DFT results

Ru<sub>2</sub>SrO<sub>6</sub> (P-31m); Boltzmann equation in the hybrid HSE06 (remark: without scattering by spins); ratio of the best direction's lattice thermal conductivity to the worst's at 300 K by the Boltzmann equation in HSE06: 2.39; lattice thermal conductivity in its worst direction at 300 K by the Boltzmann equation in HSE06: 4.10 W/(m K); mean lattice thermal conductivity at 300 K by the Boltzmann equation in HSE06: 7.91 W/(m K)
SrGe<sub>2</sub>O<sub>5</sub> (Pnma); r2SCAN; net magnetic moment: 0.0 μB per atom
Ti<sub>5</sub>Ge<sub>2</sub>N<sub>8</sub>(310) surface (Cmmm); r2SCAN; surface energy: 1.5 J/m²
Ti<sub>11</sub>Cu<sub>4</sub>S<sub>24</sub> (R-3); r2SCAN; shear modulus: 31 GPa; Young's modulus: 78 GPa
Mg2Hf6CN7 (Fm-3m); r2SCAN; formation energy: -1.7 eV per atom
GaInMgTe<sub>2</sub>Se<sub>2</sub> (C2), wavelength: 430, thickness: 400, diameter: 20, bias: 0.8, gap: HSE06, bands: semilocal; AMSET (on r2SCAN's bands); mobility of electrons in the photodiode: 257.5 cm²/(V s); mobility of holes in the photodiode: 72.7 cm²/(V s)
Hf<sub>2</sub>SrN<sub>3</sub> (P-3m1); r2SCAN; formation energy: -1.7 eV per atom
Y6C2O2N (C2/m); r2SCAN; density: 5.45 g/cm³; energy above competing phases: 15 meV/atom; cohesive energy: 6.36 eV/atom; states at Fermi level: 0.21 per eV per atom
Ga<sub>2</sub>Pt<sub>2</sub>O<sub>7</sub> (C2/m), species: O2, start: crystal; r2SCAN (remark: the crystal is unstable); energy to give off O2: 0.98 eV per molecule
SrLa2Si2S2 (R-3m); PBEsol; density: 4.89 g/cm³; energy above competing phases: -11 meV/atom; states at Fermi level: 0.27 per eV per atom
Si<sub>2</sub>C<sub>5</sub> (Pna2<sub>1</sub>); r2SCAN, for one domain at 0 K; size of the longitudinal piezoelectric coefficient d along c: 3.2 pC/N
dinickel boride (Ni<sub>2</sub>B) (Fm-3m), (331) facet, spin-paired calculation; r2SCAN; work function: 4.8 eV
ordered Mg<sub>0.8</sub>Hg<sub>0.2</sub>S (I4/m); r2SCAN; bulk modulus: 79 GPa
Al<sub>2</sub>Lu<sub>3</sub>SmO<sub>9</sub> (P2<sub>1</sub>/c); r2SCAN; shear modulus: 73 GPa; Young's modulus: 188 GPa
GaAl3Te6 (P1); r2SCAN+rVV10; bulk modulus: 30 GPa
BiSrBaI (R3m), temperature: 900, bands: hse06, carriers: electrons, doping: 19; AMSET without the carriers' screening of phonons (r2SCAN's bands fitted to HSE06's, with spin-orbit coupling); mobility of electrons at 900 K by AMSET: 11 cm²/(V s); mobility of electrons at 900 K by AMSET along the second-best axis: 11 cm²/(V s); share of polar phonons in the pure crystal's scattering of electrons at 900 K: 96 %; rate at which polar phonons scatter electrons in the pure crystal at 900 K: 351.4 per ps; mobility with 10¹⁹ electrons per cm³ at 900 K by AMSET: 11 cm²/(V s); conductivity with 10¹⁹ electrons per cm³ at 900 K by AMSET: 18 S/cm
scandium oxybromide (ScOBr) (Pnma); r2SCAN+rVV10; bulk modulus: 30 GPa
calcium peroxide (CaO<sub>2</sub>) (C2/c); r2SCAN; mean linear thermal expansion at 300 K in the full quasi-harmonic approximation by r2SCAN: 12.9 10⁻⁶/K; share of the positive part of the expansion at 300 K that modes with a negative Grüneisen parameter cancel, by r2SCAN: 0.00 %; mismatch between 17 × 10⁻⁶/K and the mean linear thermal expansion at 300 K by r2SCAN: 4.8 10⁻⁶/K
Cu<sub>2</sub>LaLiO<sub>4</sub> (I4/mmm); r2SCAN+U; bulk modulus: 139 GPa
InBi<sub>2</sub>K<sub>2</sub>RbS<sub>6</sub> (P-3m1); r2SCAN+rVV10; bulk modulus: 47 GPa
KNaAl2Te4 (P4/mcc); r2SCAN; computed band gap: 1.9 eV
Heusler AlTiFe<sub>2</sub>; r2SCAN; volume: 12 Å³ per atom
TlNbO3 (Fd-3m); r2SCANh; computed least direct gap: 2.01 eV; computed band gap with spin-orbit coupling: 0.99 eV; density: 7.61 g/cm³; energy above competing phases: 11 meV/atom
TiAu<sub>2</sub>Cu<sub>2</sub>S<sub>4</sub> (P4<sub>2</sub>/mcm); r2SCAN+rVV10; formation energy: -0.5 eV per atom
Ru3IrAs9Te3 (R3), temperature: 300, grain: 50; Boltzmann equation in PET-MAD, on a structure that the potential relaxed and DFT didn't; mean lattice thermal conductivity at 300 K by the Boltzmann equation in a learned potential: 10.57 W/(m K); lattice thermal conductivity in its best direction at 300 K by the Boltzmann equation in a learned potential: 11.08 W/(m K); lattice thermal conductivity in its worst direction at 300 K by the Boltzmann equation in a learned potential: 10.31 W/(m K); ratio of the best direction's lattice thermal conductivity to the worst's at 300 K by the Boltzmann equation in a learned potential: 1.07; mean lattice thermal conductivity with one isotope of each element at 300 K by the Boltzmann equation in a learned potential: 10.75 W/(m K); mean width of the phonons, as a share of their frequency, at 300 K by the Boltzmann equation in a learned potential: 0.30 %
Tl<sub>3</sub>Zr (I4/mmm); r2SCAN+rVV10; net magnetic moment: 0.0 μB per atom
Be<sub>2</sub>NiFe (P4/mmm); r2SCAN; bulk modulus: 169 GPa
SnAg<sub>3</sub> (Pm-3m); r2SCAN; resistivity at 300 K of a square wire 8 nm wide in r2SCAN: 17.8 μΩ cm
Zn<sub>2</sub>Ge<sub>5</sub>N<sub>8</sub> (Cmc2<sub>1</sub>); HSE06; computed band gap: 3.0 eV
Cu<sub>3</sub>Ti (P4/nmm); r2SCAN; net magnetic moment: 0.0 μB per atom
VLi<sub>3</sub>S<sub>4</sub> (P-43m); r2SCAN+rVV10; formation energy: -1.2 eV per atom
W2N3 (P63/mmc), (0001) surface; r2SCAN; work function: 7.2 eV